Calculated properties

formula, space group, method, remark, mixing energy relative to In2AlAs2Sb and In2GaAs2Sb in the Imm2 structure [meV/atom]
In4AlGaAs4Sb2, "C2, monoclinic", AM05, doubtful: it includes the strain energy of another functional's geometry, 0.656